Simulation summary

Within DFT (r2SCAN), CaIn6Sn (P4/mmm) (remark: doubtful) is found to have a density of states within about 0.4 eV of the Fermi level of 0.413 states/eV per atom.
Within PET-OMat-S (machine-learned potential), Mn8CoNi3Al4 (P-43m) is found to have an energy of formation of -0.3 eV/atom.
Within DFT-PBEsol, a Se substitutional on Sb (site 1 of 2) in ordered In0.75Ga0.25Sb (C2) (1 in every 12 substituted) is found to have a substitution energy of -0.5 eV.
Within PBEsol+DMFT, Pd substituting for Sc in rock-salt ScS (Fm-3m) (1 in 16) is found to have a largest lasting moment of a d shell in the paramagnet of 0.006 μB and a largest instantaneous moment of a d shell of 0.691 μB.
A Cu substitutional on Fe in KFeAs (potassium iron arsenide) (P4/nmm) (1 in every 8 substituted) was studied in DFT-PBEsol, where its density of states within about 0.4 eV of the Fermi level equals 0.747 states/eV per atom and its spin polarisation near the Fermi level equals -1.30 %.
Within DFT (r2SCAN), the (010) surface of Au4Cu5Zn (C2/m) (3.9 Å film) is found to have a mean distance to the nearest neighbour of 2.564 Å, a distance between the film's outermost nuclei of 2.112 Å and a shortest distance between two atoms of 2.479 Å.
Within DFT (r2SCAN), Bi substituting for In in Hf3InN2 (P63/mmc) (1 in 6) is found to have a lattice constant a of 3.196 Å, a lattice constant c of 20.36 Å, a mean distance from the doped site to its 12 nearest neighbours of 3.136 Å and a change in volume per atom of 0.220 %.
A Co substitutional on Pd in Pd2AgZn intermetallic (Fm-3m) (1 in every 16 substituted) was studied in DFT (r2SCAN), where its lattice constant a equals 6.207 Å.
A neutral Li interstitial in CsFeCl4 (Pnma) (24-atom cell, from the pure elements) was studied in DFT-PBEsol, where its defect formation energy equals -2.2 eV.
LaCu2Au (Cmcm) was studied in hybrid DFT (HSE06), where its energy of formation equals -0.3 eV/atom.
Within DFT (r2SCAN), MnFe5PdNi3 intermetallic (P4mm) is found to have an energy of formation of 0.0 eV/atom.
the (10-11) δ-phase Y4Zr3O12 surface (9.6 Å slab) was studied in hybrid DFT (HSE06), where its mean distance to the nearest neighbour equals 2.062 Å, its distance between the film's outermost nuclei equals 9.199 Å and its shortest distance between two atoms equals 1.928 Å.